First-principles data

ordered Ba0.25Sr0.75SiN2 in Cm, -1.5% (001) biaxial strain by GGA-PBEsol → lattice constant a 10.93 Å, lattice constant b 5.445 Å, lattice constant c 7.379 Å, density 4.723 g/cm³, mean distance to the nearest neighbour 1.950 Å, shortest distance from Sr to its first shell of neighbours 2.603 Å